Pca2_1 ZrO₂ (011) slab in vacuum (12 cation layers), P along c, adsorption of 1 OH⁻ on the P+ surface and 1 H⁺ on the P− surface per 38 Å² | r2SCAN+rVV10 (remark: not checked against measurements) | mean bond length in cation plane 1 from the P+ surface 2.092 Å | mean bond length in cation plane 2 from the P+ surface 2.142 Å | mean bond length in cation plane 3 from the P+ surface 2.152 Å | mean bond length in cation plane 4 from the P+ surface 2.149 Å | mean bond length in cation plane 5 from the P+ surface 2.149 Å | mean bond length in cation plane 6 from the P+ surface 2.148 Å
Pca2_1 HfO₂ (101) slab in vacuum (12 cation layers), polar axis along c, clean surfaces | r2SCAN+rVV10 (remark: not checked against measurements; it may have no barrier to the lower form; only metastable) | mean bond length in cation plane 1 from the P+ surface 2.061 Å | mean bond length in cation plane 2 from the P+ surface 2.119 Å | mean bond length in cation plane 3 from the P+ surface 2.125 Å | mean bond length in cation plane 4 from the P+ surface 2.121 Å | mean bond length in cation plane 5 from the P+ surface 2.122 Å | mean bond length in cation plane 6 from the P+ surface 2.119 Å